Computed values

Mg6Y2Zr (P6/mmm), neutral H interstitial, 27-atom cell, from the pure elements by DFT (LDA) (remark: doubtful: it includes the strain energy of another functional's geometry) -> defect formation enthalpy ΔHf -0.84 eV
Sb2Sr2Te (I4/mmm), (101)-oriented surface, 12.5 Å film by MS0 -> VBM depth below vacuum 2.68 eV
Ge2MoSi2V (Aem2) by rSCAN (remark: doubtful: it includes the strain energy of another functional's geometry) -> energy relative to the composition-weighted average of VMoGe4 and VMoSi4 in their Cmme forms 31.61 meV/atom
MgO6Zn5 (C2/m), (100)-oriented surface, 19.1 Å film by DFT-PBEsol -> surface energy 0.78 J/m^2
Se3Te4Y8Zn (R-3m), neutral Te monovacancy (site 1 of 2), 32-atom cell by DFT-r2SCAN -> DOS within ~0.4 eV of EF 0.472 states/eV per atom
Nb3Ti (Fm-3m), neutral Nb monovacancy (next to 4 Nb and 4 Ti), 32-atom cell by r²SCAN+SOC -> DOS within ~0.4 eV of EF 1.470 states/eV per atom
hexagonal B2Hf, Re on the Hf site, 1 in 8 by TM -> substitution energy E_sub 3.76 eV
O8U3 (Cmmm), (100)-oriented surface, 3.5 Å film by PBEsol+U -> VBM depth below vacuum 5.77 eV
Li3Ag8 (C2/m) by DFT-PBEsol -> ΔEf -0.14 eV atom⁻¹
Au11Ga9Sb9Zn (P31m) by AM05 -> DOS within ~0.4 eV of EF 0.370 states/eV per atom
CuNi3 (C2/m), (010)-oriented surface, 7.4 Å film by vdW-DF2 -> vacuum work function 4.89 eV
ClSSc (Pmmn) by TPSS (remark: doubtful) -> conduction-band effective mass 0.92 m0
AlAsGa3P3 (Pmm2), neutral Ga monovacancy (site 2 of 3), 32-atom cell, from the pure elements by SevenNet-0+D3(BJ) (machine-learned potential) -> defect formation enthalpy ΔHf 2.86 eV
SrLaBiZrO6 (R3) by DFT-r2SCAN -> mass per unit volume 6.478 g cm⁻³, ⟨dNN⟩ 2.194 Å, cell parameter a 6.069 Å, lattice constant c 15.01 Å, mean interatomic distance between bismuth and its 6 nearest neighbouring atoms 2.420 Å, mean interatomic distance between lanthanum and its 6 nearest neighbouring atoms 2.445 Å
ZrTa3Pt2Ge4 (Cm) by SevenNet-0 (machine-learned potential) -> average volume per atom 17.3 Å³/atom
Bi2SbGaTe6, P substituting for Te (site 5 of 6) in a sheet, 1 in 12 by DFT-r2SCAN (remark: doubtful) -> vacuum work function 5.29 eV